Computed values

Formula  Symmetry  Theory  Remark  Result
In3AlP3Sb  R3m  DFT (PBEsol)  doubtful  isotropic average of the lattice thermal conductivity tensor at room temperature 15.99 W m⁻¹ K⁻¹; lattice thermal conductivity perpendicular to the c axis at room temperature 14.75 W m⁻¹ K⁻¹; κph ∥ c at room temperature 18.49 W m⁻¹ K⁻¹; average κL at room temperature (isotopically pure) 16.12 W m⁻¹ K⁻¹
SnGeO4  P21/c  hybrid DFT (HSE06)  -  mean Sn–neighbor distance (6 nearest neighbors) 2.081 Å; mean Ge–neighbor distance (6 nearest neighbors) 1.917 Å